Ge (No. 227) (under a constant hydrostatic pressure of 4 GPa, in tension along [111], other stresses relaxed, stress and strain counted from the hydrostatic state) was studied in r2SCAN, where its d(Ge–Ge) (most elongated Ge–Ge bond, tensile strain ε = 0%) equals 2.419 Å, its d(Ge–Ge) (most elongated Ge–Ge bond, tensile strain ε = 1%) equals 2.433 Å, its d(Ge–Ge) (most elongated Ge–Ge bond, tensile strain ε = 2.5%) equals 2.456 Å, its d(Ge–Ge) (most elongated Ge–Ge bond, tensile strain ε = 5%) equals 2.496 Å, its d(Ge–Ge) (most elongated Ge–Ge bond, tensile strain ε = 7.5%) equals 2.541 Å and its d(Ge–Ge) (most elongated Ge–Ge bond, tensile strain ε = 10%) equals 2.593 Å.